First-principles data

MgPtF6 (R-3)
functional: DD-RSH-CAM with spin-orbit coupling
theoretical excess of the smallest direct bandgap over the fundamental bandgap at the DD-RSH-CAM level: 0.02 eV

Mg2CdTeS2 (Cmc2_1)
functional: DD-RSH-CAM with spin-orbit coupling
theoretical excess of the smallest direct bandgap over the fundamental bandgap at the DD-RSH-CAM level: 0.00 eV

Cd2ZnTe3 (Cc)
functional: DD-RSH-CAM with spin-orbit coupling
theoretical excess of the smallest direct bandgap over the fundamental bandgap at the DD-RSH-CAM level: 0.00 eV

NaLiTe (Pnma)
functional: DD-RSH-CAM with spin-orbit coupling
theoretical excess of the smallest direct bandgap over the fundamental bandgap at the DD-RSH-CAM level: 0.00 eV

silicon monoselenide (SiSe) (Pmna)
functional: DD-RSH-CAM with spin-orbit coupling
theoretical excess of the smallest direct bandgap over the fundamental bandgap at the DD-RSH-CAM level: 0.00 eV

HfS2 (Pnma)
functional: DD-RSH-CAM with spin-orbit coupling
theoretical excess of the smallest direct bandgap over the fundamental bandgap at the DD-RSH-CAM level: 0.00 eV

AgZnInTe3 (I-42d)
functional: DD-RSH-CAM with spin-orbit coupling
theoretical excess of the smallest direct bandgap over the fundamental bandgap at the DD-RSH-CAM level: 0.00 eV

ordered ZnSe0.8S0.2 (P3m1)
functional: DD-RSH-CAM with spin-orbit coupling
theoretical excess of the smallest direct bandgap over the fundamental bandgap at the DD-RSH-CAM level: 0.00 eV

Rb5AsS4Br2 (Amm2)
functional: DD-RSH-CAM with spin-orbit coupling
theoretical excess of the smallest direct bandgap over the fundamental bandgap at the DD-RSH-CAM level: 0.00 eV

Zn2TeSe (P-4m2)
functional: DD-RSH-CAM with spin-orbit coupling
theoretical excess of the smallest direct bandgap over the fundamental bandgap at the DD-RSH-CAM level: 0.00 eV

magnesium hafnate (MgHfO3) (R-3)
functional: DD-RSH-CAM with spin-orbit coupling
theoretical excess of the smallest direct bandgap over the fundamental bandgap at the DD-RSH-CAM level: 0.00 eV

KGe2N3 (Cmc2_1)
functional: DD-RSH-CAM with spin-orbit coupling
theoretical excess of the smallest direct bandgap over the fundamental bandgap at the DD-RSH-CAM level: 0.00 eV